Calculated properties

With PET-OMat-S (machine-learned potential), we obtain for InAlPSb (Cc) (remark: without LO-TO splitting) a highest Γ-point phonon frequency of 408 cm-1.